Computed values

Q: What does r²SCAN give for TlNb3O8 [Pmmn, no. 59]?
A: The volume is 16.0 A^3/atom.

Task: estimate the r²SCAN result for Zn9In(CN2)10 [P1].
Answer: density 3.46 g cm⁻³, energy above the lowest-energy combination of other phases 22 meV per atom and E_coh 4.81 eV/atom

Q: What does r²SCAN give for Ti2Ru8AlSi5 [P4/mmm]?
A: The B0 is 269 GPa.

Q: What does r²SCAN give for Zr2TcAl3 [P63/mmc, no. 194]?
A: The formation energy is -0.61 eV/atom.

When NbS2 (2H, P63/mmc) is measured, the band gap is 0 eV (a metal, no gap).
Task: estimate the HSE06 result for NbS2 [P-62c, no. 190].
Answer: calculated electronic band gap 0.00 eV

Q: What does r²SCAN give for a LiPt(0001) slab [P-6m2, no. 187]?
A: The workfunction is 2.63 eV.

Task: estimate the r²SCAN result for Zr3NiSi3 [C2/m, no. 12].
Answer: shear modulus G 96 GPa and Young's modulus 241 GPa

Task: estimate the HSE06 result for BiNi2ScO6 [R3, no. 146].
Answer: formation energy -1.73 eV/atom

Task: estimate the r²SCAN result for LiCr4N5 [I4/m, no. 87].
Answer: shear modulus G 167 GPa and Young's modulus 406 GPa

Q: What does r2SCAN+rVV10 give for CsLi3MgTe3 [Cmme, no. 67]?
A: The formation energy is -1.21 eV/atom.

Task: estimate the r²SCAN result for IrPt3Cu2In2 [Fmmm, no. 69].
Answer: calculated electronic band gap 0.00 eV

Task: estimate the r2SCAN+rVV10 result for the (10-14) surface of MgCd3Sb8Si2Br16 [P3m1] (remark: may be polar).
Answer: surface energy γ 0.25 J m-2

Q: What does r2SCAN+rVV10 give for Ca6Bi2S9 [P-31m, no. 162]?
A: The shear modulus G is 37 GPa and the Young's modulus is 92 GPa.

Task: estimate the r²SCAN result for a Fe3Al2Si4(110) slab [Cmcm, no. 63] (no spin).
Answer: workfunction 4.68 eV

Task: estimate the PBEsol result for Ca2NiSi3 [Pmmn, no. 59].
Answer: magnetic moment 0.00 μB per atom

Task: estimate the r²SCAN result for Fe7Pd3 [P4/mmm, no. 123].
Answer: density 8.96 g cm⁻³, energy above the lowest-energy combination of other phases 72 meV per atom, E_coh 4.51 eV/atom and total DOS at the Fermi energy 0.72 per eV per atom